crystal	space group	method	theoretical E_gap [eV]
Cs2GeO2Se	Pbcm	hybrid DFT (HSE06)	3.3